DFT results

dehydrated amorphous SiO2 surface exposing strained silicon atoms and bearing 1.4 free OH groups per square nanometer, surface Si atom (bonded to 3 O, and to O of the adsorbate; 1.5 Å below the adsorbate-free surface's top heavy atom) beside reacted BuPO3H2 (split into C4H10O3P (on Si) and H (on O)), coverage 0.69 per nm² / r2SCAN on r2SCAN+rVV10 geometries (remark: one small patch, and a learned potential made the glass; the surface is metastable, as it has a lower form; other products may be lower) / ground-state q_Bader(Si): 3.23 e / q_Bader(Si) with the core hole (hole charge included): 3.50 e